First-principles data

compound	space group	theory	result
Y2Zr3Rh2 intermetallic	C2/m	r2SCAN meta-GGA	Im ε_inter at ħω = 0.5 eV 77; Im ε_inter at ħω = 0.75 eV 55; Im ε_inter at ħω = 1 eV 41; Im ε_inter at ħω = 1.25 eV 34; Im ε_inter at ħω = 1.5 eV 26; Im ε_inter at ħω = 2 eV 21
Mg2AgAu2 intermetallic	C2/m	r2SCAN meta-GGA	Im ε_inter at ħω = 3 eV 7.1; Im ε_inter at ħω = 5 eV 3.4
Sr2RuIrIn4 intermetallic	Amm2	r2SCAN meta-GGA	Im ε_inter at ħω = 3 eV 10; Im ε_inter at ħω = 5 eV 4.8
dysprosium iridium germanide (Dy4Ir7Ge6)	Im-3m	r2SCAN meta-GGA	Im ε_inter at ħω = 0.5 eV 31; Im ε_inter at ħω = 0.75 eV 19; Im ε_inter at ħω = 1 eV 5.0; Im ε_inter at ħω = 1.25 eV 8.5; Im ε_inter at ħω = 1.5 eV 11; Im ε_inter at ħω = 2 eV 17
Li3Tl2	R-3m	r2SCAN meta-GGA	Im ε_inter at ħω = 0.5 eV 17; Im ε_inter at ħω = 0.75 eV 17; Im ε_inter at ħω = 1 eV 29; Im ε_inter at ħω = 1.25 eV 24; Im ε_inter at ħω = 1.5 eV 18; Im ε_inter at ħω = 2 eV 19
Cu3GeSeS3	Cm	r2SCAN meta-GGA	Im ε_inter at ħω = 3 eV 3.4; Im ε_inter at ħω = 5 eV 6.6
hafnium nickel arsenide (Hf2Ni9As)	P4/mmm	r2SCAN meta-GGA	Im ε_inter at ħω = 0.5 eV 20; Im ε_inter at ħω = 0.75 eV 41; Im ε_inter at ħω = 1 eV 40; Im ε_inter at ħω = 1.25 eV 43; Im ε_inter at ħω = 1.5 eV 43; Im ε_inter at ħω = 2 eV 29
Ru2GeP	P21/c	r2SCAN meta-GGA	Im ε_inter at ħω = 0.5 eV 16; Im ε_inter at ħω = 0.75 eV 26; Im ε_inter at ħω = 1 eV 28; Im ε_inter at ħω = 1.25 eV 23; Im ε_inter at ħω = 1.5 eV 16; Im ε_inter at ħω = 2 eV 15
Mg3Ag2Zn9 intermetallic	Immm	r2SCAN meta-GGA	Im ε_inter at ħω = 3 eV 9.7; Im ε_inter at ħω = 5 eV 2.0
ZrAu intermetallic	P4/mmm	r2SCAN meta-GGA	Im ε_inter at ħω = 0.5 eV 45; Im ε_inter at ħω = 0.75 eV 39; Im ε_inter at ħω = 1 eV 28; Im ε_inter at ħω = 1.25 eV 22; Im ε_inter at ħω = 1.5 eV 13; Im ε_inter at ħω = 2 eV 9.0
W2Mo5	R-3m	r2SCAN meta-GGA	Im ε_inter at ħω = 3 eV 24; Im ε_inter at ħω = 5 eV 28
La2YAu3 intermetallic	Cmmm	r2SCAN meta-GGA	Im ε_inter at ħω = 0.5 eV 76; Im ε_inter at ħω = 0.75 eV 43; Im ε_inter at ħω = 1 eV 33; Im ε_inter at ħω = 1.25 eV 20; Im ε_inter at ħω = 1.5 eV 14; Im ε_inter at ħω = 2 eV 14